DFT results

anatase TiO2:Al (4 Al replacing Ti, 2 O vacancies, 8-formula-unit cell), lowest-energy config. found, stress = 0, SG P1, ideal anatase axes, a ≤ b, single domain, const. strain, T = 0 K by GGA-PBEsol (remark: the same calculation in r2SCAN+rVV10 missed its lab check; the anatase cell is probably only metastable; the anatase cell is partly reconstructed) → differential permittivity along b averaged over fields from −1 to +1 MV/cm 17.9, P_ind along b (E = 1 MV/cm, stiffer sense) 1.48 μC cm⁻², W_st (1 MV/cm, E ∥ b, stiffer sense) 0.74 J/cm³, change in polarization on applying 1 MV/cm along the softer of the ±b directions 1.51 μC cm⁻², b-axis energy storage density (ESD) at 1 MV/cm in the softer sense 0.75 J/cm³
perovskite SrTiO3 with 4 Sr replaced by Ba in a supercell of 8 formula units, one quasi-random cell, (001) film at -1% biaxial strain, space group P42mc, pseudocubic axes a ≤ b, single domain at 0 K and fixed strain by GGA-PBEsol (remark: the same calculation in r2SCAN+rVV10 missed its lab check; for one orientation of the dopants; the cell is polar, so this may be a frozen ferroelectric's response; omits the quantum motion that keeps real SrTiO3 non-polar) → large-signal out-of-plane permittivity over ±1 MV/cm 40.6, polarisation response to a 1 MV/cm field normal to the film, in the less polarisable sense 3.22 μC cm⁻², energy stored per unit volume at a through-thickness field of 1 MV/cm of the stiffer polarity 1.56 J/cm³
anatase (TiO2)_8 containing 1 substitutional Si at Ti positions, (101)-oriented film under 0% biaxial strain, space group P-42m, axes of the ideal anatase cell, single domain, 0 K, constant strain by GGA-PBEsol (remark: the same calculation in r2SCAN+rVV10 missed its lab check) → large-signal out-of-plane permittivity over ±1 MV/cm 42.8, polarisation response to a 1 MV/cm field normal to the film, in the less polarisable sense 3.68 μC cm⁻², energy stored per unit volume at a through-thickness field of 1 MV/cm of the stiffer polarity 1.83 J/cm³
perovskite BaSnO3, (001) film at +3% biaxial strain, space group Fmmm, pseudocubic axes a ≤ b, single domain at 0 K and fixed strain by GGA-PBEsol (remark: not checked against measurements; its symmetry isn't settled; the gap is narrow, which makes responses unsure) → large-signal out-of-plane permittivity over ±1 MV/cm 19.4, out-of-plane induced polarization at 1 MV/cm 1.63 μC cm⁻², volumetric energy storage density (ESD) at 1 MV/cm applied across the film thickness 0.80 J/cm³